AlCrZr (Imma, no. 74) by r2SCAN -> magnetic moment 0.33 μB per atom
PaFeBiO$_5$ (C2/c, no. 15) by r2SCAN+U -> magnetic moment 0.00 μB per atom
TlCu2PdCl8 (P-1) by r2SCAN+rVV10 -> magnetic moment 0.00 μB per atom
ZnFe$_2$ (I4$_1$/amd, no. 141) by r2SCAN -> magnetic moment 1.74 μB per atom
Ca2PuRuO6 (#14) by r2SCAN+U -> magnetic moment 0.20 μB per atom
CuNi (Pnma, no. 62) by r2SCAN -> magnetic moment 0.23 μB per atom
PdV$_2$Ti (P4$_2$/mmc, no. 131) by r2SCAN -> magnetic moment 0.00 μB per atom
MnGdCsTe$_3$ (Cmcm, no. 63) by r2SCAN+rVV10 -> magnetic moment 0.00 μB per atom
B20 CoGe (P2$_1$3, no. 198) by r2SCAN -> magnetic moment 0.00 μB per atom
InZrSc$_2$ (I$\bar{4}$m2, no. 119) by r2SCAN -> magnetic moment 0.00 μB per atom
FeWP$_2$ (P6$_3$/mmc, no. 194) by r2SCAN -> magnetic moment 0.00 μB per atom
V$_2$Ti$_4$N$_3$S$_3$ (C2/c, no. 15) by r2SCAN -> magnetic moment 0.00 μB per atom
Y2MnNi3Ga4 (#115) by r2SCAN -> magnetic moment 0.00 μB per atom
NiI$_3$ (R$\bar{3}$, no. 148) by r2SCAN+U+rVV10 -> magnetic moment 0.00 μB per atom
Mg$_2$MnP$_2$O$_8$ (P2$_1$/c, no. 14) by r2SCAN+U -> magnetic moment 0.00 μB per atom
Sc4Co (I4/m) by r2SCAN -> magnetic moment 0.00 μB per atom
VCrSe$_3$ (P2$_1$/m, no. 11) by r2SCAN -> magnetic moment 0.00 μB per atom
V$_3$MgK$_2$F$_{12}$ (C2/m, no. 12) by r2SCAN+U -> magnetic moment 0.39 μB per atom
MgBa$_2$ (P4/mmm, no. 123) by r2SCAN -> magnetic moment 0.01 μB per atom
InPt$_6$Co (P4/mmm, no. 123) by r2SCAN -> magnetic moment 0.45 μB per atom
MnTiHf (Imma, no. 74) by r2SCAN -> magnetic moment 0.34 μB per atom
Ga$_3$Ni$_2$Co (P4/mmm, no. 123) by r2SCAN -> magnetic moment 0.18 μB per atom
Ba2Ag(PO4)2 (C2/m) by r2SCAN -> magnetic moment 0.00 μB per atom
MnCs$_4$Se$_4$ (Ccce, no. 68) by r2SCAN+rVV10 -> magnetic moment 0.33 μB per atom
CeLa$_2$Rb$_3$Te$_6$ (C2/m, no. 12) by r2SCAN+rVV10 -> magnetic moment 0.08 μB per atom
ordered V$_3$W$_{0.5}$Mo$_{1.5}$ (P2$_1$/m, no. 11) by r2SCAN -> magnetic moment 0.12 μB per atom
Ba3FeO4 (R-3c) by r2SCAN+U -> magnetic moment 0.00 μB per atom
HfFeTl$_2$O$_6$ (R3, no. 146) by r2SCAN+U -> magnetic moment 0.00 μB per atom
Rh$_3$Fr$_2$Se$_4$ (Fmmm, no. 69) by r2SCAN+rVV10 -> magnetic moment 0.00 μB per atom
TiNiTl$_2$O$_6$ (C2/m, no. 12) by r2SCAN+U -> magnetic moment 0.00 μB per atom
KCuNiSe3 (P21/m) by r2SCAN -> magnetic moment 0.04 μB per atom
PtFe$_3$Hf$_2$ (P6$_3$/mmc, no. 194) by r2SCAN -> magnetic moment 0.00 μB per atom